reaction H2* → 2 H* on Ru(0001) precovered with 1.9 dmpd per nm², 1.59 nm² cell, dmpd: 2,4-dimethylpentadienyl | r2SCAN+rVV10//rev-vdW-DF2 (remark: not checked against measurements; an adsorbed state may be short-lived) | reaction energy with each species adsorbed separately: -0.79 eV
methylated amorphous SiO2 (a model of SiOCH), with 2.8 Si-CH3 and 1.4 OH per nm², reaction [C2H3O2]* + Ru(acac)3 → acac* + [C2H3O2]Ru(acac)2 (Ru(acac)3 = tris(acetylacetonato)ruthenium) at a full inhibitor layer of acetic acid (bound by AcOH + OH* → C2H3O2* + H2O; 0.7 per nm²), 1.45 nm² cell | optB88-vdW//r2SCAN+rVV10 (remark: not checked against measurements; one patch of a glass that a learned potential made; the slab may have a lower form) | reaction energy including product desorption, relative to the separated reactants: 0.45 eV
SiH$_{2}$F(a) → SiHF(a) + H(a) on the Mo(321) facet | r2SCAN+rVV10//rev-vdW-DF2 (remark: not checked against measurements) | reaction energy with each species adsorbed separately: -0.39 eV
clean (100)-oriented TiN surface, reaction InCp → In* + C5H5* (InCp = (cyclopentadienyl)indium), 1.16 nm² cell | optB88-vdW//r2SCAN+rVV10 (remark: not checked against measurements) | reaction energy from the separated reactants to the adsorbed products: -1.15 eV
reaction AlH(Cp)* → AlH* + (Cp)* on Al-terminated Al3Ti(110) | optB88-vdW//rev-vdW-DF2 (remark: this method puts whole depositions too far uphill) | reaction energy with each species adsorbed separately: 0.38 eV
surface reaction SiF$_{4}$_ads → SiF$_{3}$_ads + F_ads on NiSi(010) terminated by both Ni and Si atoms (axis convention b < a < c) | RPBE//rev-vdW-DF2 (remark: not checked against measurements) | reaction energy with each species adsorbed separately: -0.48 eV
CF$_{2}$C(O)CC(CF$_{3}$)O* dissociation into CC(CF$_{3}$)O* and CF$_{2}$CO* on Rh(211) | rev-vdW-DF2 (remark: not checked against measurements) | reaction energy with each species adsorbed separately: -0.74 eV
the reaction hfac* → CF3C(O)CC(CF3)O* + H* on Ir(111), hfac: hexafluoroacetylacetonate | RPBE//rev-vdW-DF2 (remark: not checked against measurements) | reaction energy with each species adsorbed separately: -0.44 eV
Si(100)-(2×1), with one H on each dimer atom, reaction Hacac → acac* + H* (by O-H scission, opening one of the surface's Si-Si bonds; Hacac = acetylacetone (enol)), 1.18 nm² cell | rev-vdW-DF2//r2SCAN+rVV10 (remark: not checked against measurements) | adsorbed-product state energy with respect to the isolated reactants (with annealing of the surface): -0.51 eV
the reaction CH3Br* → CH3* + Br* on Si-terminated hexagonal MoSi2(10-11) | r2SCAN+rVV10//rev-vdW-DF2 (remark: not checked against measurements; the surface itself rearranges) | reaction energy with each species adsorbed separately: -2.12 eV
SiH$_{3}$SiH$_{2}$SiH$_{2}$(a) → SiH$_{3}$SiH$_{2}$(a) + SiH$_{2}$(a) at the Si-terminated CoSi$_{2}$(111) surface | rev-vdW-DF2 (remark: not checked against measurements; a pose with a barely broken bond is lower; a bond is so stretched that an adsorbate may be little more than its pieces) | reaction energy with each species adsorbed separately: -1.06 eV
hydroxylated wurtzite ZnO(0001), with 5.6 bridging OH per nm², reaction OH* + MeSO3H → O3SMe* + H2O (surface group's replacement), 1.08 nm² cell | rev-vdW-DF2//r2SCAN+rVV10 (remark: not checked against measurements; the polar slab has an unscreened field) | energy of reaction from isolated reactants to isolated products, at the best site identified: -1.52 eV
the reaction SiH2SiH2* → 2 SiH2* on Ru/Si-terminated CsCl-type RuSi(110) | r2SCAN+rVV10//rev-vdW-DF2 (remark: not checked against measurements; a bond is so stretched that an adsorbate may be little more than its pieces) | reaction energy with each species adsorbed separately: 0.34 eV
bare monoclinic HfO2(-111), etch step PF3(g) → F (on 1 Hf) + PF2 (on 2 Hf and 1 O) (PF3 breaking its P-F bond), 1.31 nm² cell | RPBE//r2SCAN+rVV10 (remark: not checked against measurements) | energy of reaction, separated reactants to product: -0.17 eV
amorphous Al$_{2}$O$_{3}$ with 7.2×10¹⁴ OH/cm², reaction O-H* + Si3H8 → O-SiH(SiH3)2* + H2, 1.11 nm² cell | optB88-vdW//r2SCAN+rVV10 (remark: not checked against measurements; one patch of a glass that a learned potential made; other bonds change too; the slab has a lower form) | reaction energy from the separated reactants to the adsorbed products: -0.95 eV | reaction energy including product desorption, relative to the separated reactants: -0.82 eV | product desorption energy: 0.13 eV
clean (110) surface of tungsten, reaction C4H9* + H2 → C4H10 + H* at a full inhibitor layer of butanethiol (bound by BuSH → C4H9* + S* + ½ H2; 2.7 per nm²), 1.48 nm² cell | RPBE//r2SCAN+rVV10 (remark: r2SCAN+rVV10 missed its lab check on layers' densities and losses) | reaction energy from the separated reactants to the adsorbed products: -1.10 eV | reaction energy including product desorption, relative to the separated reactants: -1.53 eV | product desorption energy: -0.43 eV